r²SCAN gives a (11-22)-oriented surface of NaSrP (P-62m) (remark: perhaps lowered by a distortion) an E_surf of 0.8 J/m^2.

r²SCAN predicts that a (0 2 1)-oriented surface of Sr4V4O11 (Pm) has an E_surf of 1.0 J/m^2.

r²SCAN predicts that a (1 0 0)-oriented surface of Rb3AuSn4 (Pmmn) has an E_surf of 0.3 J/m^2.

GGA-PBEsol gives a (1 1 1)-oriented surface of TiCoBi (F-43m) (treated as non-magnetic) (remark: may be polar) an E_surf of 1.7 J/m^2.